Computed values

wurtzite-structure Al₀.₆₇Sc₀.₃₃N with 16.7% of its cation sites occupied by Y ((0001) film at -2% biaxial strain, one quasi-random Al24Sc16Y8N48 cell, uniform polarization reversal through the layered hexagonal structure) was studied in r2SCAN+rVV10, where its spontaneous polarization (half the charge switched along c) equals 104.4 μC/cm², its mean travel of the anions relative to the cations equals 1.085 Å and its effective charge of an anion over its travel equals -2.98 e.
Within r2SCAN+rVV10, wurtzite-structure BeO with 50% of its cation sites occupied by Zn (stress-free, one quasi-random Be24Zn24O48 cell, uniform polarization reversal through the layered hexagonal structure) is found to have a spontaneous polarization (half the charge switched along c) of 100.8 μC/cm², a mean travel of the anions relative to the cations of 1.147 Å and an effective charge of an anion over its travel of -1.99 e.
wurtzite-structure AlN with 8.33% of its cation sites occupied by Y ((0001) film at -1% biaxial strain, one quasi-random Al44Y4N48 cell, uniform polarization reversal through the layered hexagonal structure) was studied in r2SCAN+rVV10, where its spontaneous polarization (half the charge switched along c) equals 132.0 μC/cm², its mean travel of the anions relative to the cations equals 1.200 Å and its effective charge of an anion over its travel equals -2.95 e.